DFT results

According to transition-state theory on rev-vdW-DF2//r2SCAN+rVV10, the reaction N2H4(g) → NH2* + NH2* (dissociative adsorption; NH2 goes to the Ga rest atom and NH2 to the Ga adatom) at an adatom and the nearest rest atom (bare Ga and bare Ga) on 2×2 Ga adatom structure of clean GaN(0001) (1.05 nm² cell) (remark: r2SCAN+rVV10 missed its lab check on barriers) has a log10 of the reaction rate per free site in s⁻¹ from the gas at 1 Torr and 700 °C of 4.6, a log10 of the reaction rate per free site in s⁻¹ from the gas at 1 Torr and 900 °C of 4.2, a log10 of the reaction rate per free site in s⁻¹ from the gas at 1 Torr and 1100 °C of 4.0, a log10 of the rate constant in s⁻¹ from the adsorbed state at 700 °C of 8.2, a log10 of the rate constant in s⁻¹ from the adsorbed state at 900 °C of 9.1 and a log10 of the rate constant in s⁻¹ from the adsorbed state at 1100 °C of 9.8. According to transition-state theory on HSE06-D3(BJ)//r2SCAN+rVV10, the reaction GeH4 → GeH3* + H* (with the H going to the surface's N, opening one of the surface's Si-N bonds) on a-Si3N4 with 4.3 NH2/nm² and 4.3 NH/nm² (1.16 nm² cell, gas at 10 Pa) (remark: r2SCAN+rVV10 missed its lab check on sticking probabilities; its edge-sharing tetrahedra may be unusually reactive; one patch of a glass that a learned potential made; the product can fall back, so it assumes a further step that takes 1 s; the slab has a lower form) has a log10(r_net / s⁻¹) per site at 150 °C, competing reactions neglected of -11.2, a log10(r_net / s⁻¹) per site at 250 °C, competing reactions neglected of -11.2, a log10(r_net / s⁻¹) per site at 350 °C, competing reactions neglected of -11.1 and a log10(r_net / s⁻¹) per site at 450 °C, competing reactions neglected of -11.0.